Calculated properties

| Formula | System | Functional | Remark | ε(+2/+1) − E_VBM, GaN [eV] |
|---|---|---|---|---|
| a Ga vacancy with added 3 H near the interface of Al2O3 on GaN(0001) | 3.4 Å into the GaN from interface 1, the Ga face, (0001), of GaN against Al2O3 | hybrid DFT (HSE06) | one site in one model; a metastable level; this method missed its lab check | 0.67 |